r2SCAN+U predicts that tetragonal MnAs₂O₆ (P4₂/mnm) has a largest local moment of 3.97 μ_B, a saturation magnetisation μ_0M_s of 0.00 T, a magnitude of the spin polarisation of the Fermi-level density of states of 0.0 % and an energy change from FM to the most stable non-FM ordering of -14 meV per magnetic atom.